According to LDA, SbScSeTe2 (space group R3m) (using the SbGaSeTe2 cell parameters) has a computed band gap of 0.00 eV.